{"compound": "NaInTe2", "space_group": "No. 140", "system": "(100) face", "method": "r²SCAN+rVV10", "E_vac − E_CBM (semilocal DFT) [eV]": 4.60, "VBM depth below vacuum (semi-local functional) [eV]": 5.49}
{"compound": "La2OSe2", "space_group": "P21/c", "system": "(011) surface", "method": "r2SCAN", "E_vac − E_CBM (semilocal DFT) [eV]": 2.55, "VBM depth below vacuum (semi-local functional) [eV]": 5.04}
{"compound": "Pr2Te4O11", "space_group": "No. 15", "system": "(001) face", "method": "r2SCAN", "remark": "4f levels left out", "E_vac − E_CBM (semilocal DFT) [eV]": 1.82, "VBM depth below vacuum (semi-local functional) [eV]": 5.76}
{"compound": "BaSb2O6", "space_group": "P-31m", "system": "(0001) surface", "method": "r2SCAN", "remark": "about 2.8 eV more on a face of like energy", "E_vac − E_CBM (semilocal DFT) [eV]": 1.05, "VBM depth below vacuum (semi-local functional) [eV]": 4.90}